Simulation summary

Compound, System, Method, Remark, ΔH(298 K) of reaction [eV]
reaction Ru(dmpd)2(g) + 3/2 (CH3)3CNH2(g) → Ru(s) + 37/4 C2H4(g) + 3/2 HCN(g), "dmpd: 2,4-dimethylpentadienyl", ωB97M-V with measured sublimation enthalpies, this method missed its lab check, 7.34
reaction Al(CH3CH(CH2)CH3)3(g) + Ir(acac)(CO)2(g) → IrAl(s) + CH3C(O)CHCCH2(g) + 2 CH3C(CH2)CH3(g) + CH3CCH(g) + 3 CO(g) + 4 H2(g), acac: acetylacetonate, ωB97M-V with measured sublimation enthalpies and rev-vdW-DF2's formation energy of the solid, this method missed its lab check, 6.05
the reaction MoI4(g) + 3 SiH3N(CH3)2(g) → MoSi2(s) + SiI4(g) + 3 CH3NCH2(g) + 6 H2(g), -, ωB97M-V with measured sublimation enthalpies and rev-vdW-DF2's formation energy of the solid, this method missed its lab check, -0.29
reaction Ti(C6H6)2(g) + 1/2 [Al(N(CH3)2)3]2(g) + 33/2 H2(g) → TiAl(s) + 3 CH3NCH2(g) + 12 CH4(g), -, ωB97M(2) with measured sublimation enthalpies and rev-vdW-DF2's formation energy of the solid, the same calculation in ωB97M-V missed its lab check, -7.18
the reaction 2 CoCp2(g) + 5/2 [Al(N(CH3)2)3]2(g) + 5/2 H2(g) → Co2Al5(s) + 15 CH3NCH2(g) + 10 C2H4(g), -, ωB97M(2) with measured sublimation enthalpies and rev-vdW-DF2's formation energy of the solid, the same calculation in ωB97M-V missed its lab check, 24.78
conversion of Co(CO)4(g) + SiH2I2(g) into CoSi(s) + 4 CO(g) + 2 HI(g), -, ωB97M(2) with measured sublimation enthalpies and rev-vdW-DF2's formation energy of the solid, the same calculation in ωB97M-V missed its lab check, 2.88
reaction 2 AlH3(N(CH3)3)(g) + MoI4(g) → Mo(s) + 2 AlHI2(g) + 2 N(CH3)3(g) + 2 H2(g), -, ωB97M-V with measured sublimation enthalpies, this method missed its lab check, -3.06
reaction 3/2 [RhCl(CO)2]2(g) + 11/6 Si3H8(g) → Rh3Si4(s) + 3/2 SiCl2(g) + 6 CO(g) + 22/3 H2(g), -, CCSD(T) with measured sublimation enthalpies and rev-vdW-DF2's formation energy of the solid, -, -3.90
reaction Ir(acac)3(g) + 24 N2O(g) → Ir(s) + 15 CO2(g) + 21/2 H2(g) + 24 N2(g), acac: acetylacetonate, ωB97M(2) with measured sublimation enthalpies, the same calculation in ωB97M-V missed its lab check, -69.83
reaction Rh(hfac)(CO)2(g) + 7/2 N2O(g) → Rh(s) + 5/2 CF2O(g) + 1/2 CO2(g) + 4 CO(g) + 7/2 N2(g) + HF(g), hfac: hexafluoroacetylacetonate, ωB97M-V with measured sublimation enthalpies, this method missed its lab check, -9.17
the reaction Ni(EtCp)2(g) + Al(CH3)3(g) → NiAl(s) + 2 cyclo[C(CHCH3)CHCHCHCH](g) + 3/8 CH3CCH(g) + H2(g) + 15/8 CH4(g), -, ωB97M-V with measured sublimation enthalpies and rev-vdW-DF2's formation energy of the solid, this method missed its lab check, 0.26
reaction Sc(MeCp)3(g) + 3 [Al(CH3)2Cl]2(g) → Al3Sc(s) + 3 Al(CH3)Cl2(g) + 9/2 cyclo[C(CH2)CHCHCHCH](g) + 21/2 H2(g), -, ωB97M(2) with measured sublimation enthalpies and rev-vdW-DF2's formation energy of the solid, the same calculation in ωB97M-V missed its lab check, 15.62
reaction 2 Ru(EtCp)2(g) + 3 SiH2I2(g) → Ru2Si3(s) + 4 cyclo[C(CHCH3)CHCHCHCH](g) + 5 H2(g) + 3 I2(g), -, ωB97M(2) with measured sublimation enthalpies and rev-vdW-DF2's formation energy of the solid, the same calculation in ωB97M-V missed its lab check, 7.42
reaction Cu(acac)2(g) + 4 Al(C2H5)3(g) → CuAl2(s) + 2 Al(C2H5)2(acac)(g) + 8 C2H4(g) + 4 H2(g), acac: acetylacetonate, ωB97M-V with measured sublimation enthalpies and rev-vdW-DF2's formation energy of the solid, this method missed its lab check, 1.01
reaction 7 Al(CH3CH(CH2)CH3)3(g) + TiF4(g) → Al3Ti(s) + 4 Al(CH3CH(CH2)CH3)2F(g) + 13 CH3C(CH2)CH3(g) + 13/2 H2(g), -, ωB97M(2) with measured sublimation enthalpies and rev-vdW-DF2's formation energy of the solid, the same calculation in ωB97M-V missed its lab check, 6.73
the reaction Rh(acac)(CO)2(g) + Al(CH3)3(g) → RhAl(s) + CH3CCC(CH3)O(g) + C2H2(g) + 3 CO(g) + 4 H2(g), acac: acetylacetonate, CCSD(T) with measured sublimation enthalpies and rev-vdW-DF2's formation energy of the solid, -, 4.38
reaction WF6(g) + 7/2 SiH4(g) → WSi2(s) + 3/2 SiF4(g) + 7 H2(g), -, ωB97M(2) with measured sublimation enthalpies and rev-vdW-DF2's formation energy of the solid, the same calculation in ωB97M-V missed its lab check, -7.12
the reaction NbCl5(g) + 13/4 SiH4(g) → NbSi2(s) + 5/4 SiCl4(g) + 13/2 H2(g), -, ωB97M-V with measured sublimation enthalpies and rev-vdW-DF2's formation energy of the solid, this method missed its lab check, -3.81
reaction W((CH3)3CN)2(N(CH3)2)2(g) → W(s) + 3/2 CH3C(CH2)CH3(g) + 2 CH3NCH2(g) + 2 HCN(g) + 3 H2(g), -, ωB97M-V with measured sublimation enthalpies, this method missed its lab check, 5.73
conversion of Ni(CH2CHCH2)2(g) + Si2H6(g) into NiSi2(s) + 3 C2H2(g) + 5 H2(g), -, ωB97M-V with measured sublimation enthalpies and rev-vdW-DF2's formation energy of the solid, this method missed its lab check, 3.23
the reaction 1/2 [CoCl2]2(g) + H2(g) → Co(s) + 2 HCl(g), -, ωB97M(2) with measured sublimation enthalpies, the same calculation in ωB97M-V missed its lab check, -0.16
reaction 4 Ru(tmm)(CO)3(g) + 95/3 Al(CH3)3(g) + 16/3 H2(g) → Ru4Al13(s) + 56/3 AlH(CH3)2(g) + 8 C2H2(g) + 12 CO(g) + 173/3 CH3(g), tmm: trimethylenemethane, ωB97M(2) with measured sublimation enthalpies and rev-vdW-DF2's formation energy of the solid, the same calculation in ωB97M-V missed its lab check, 124.32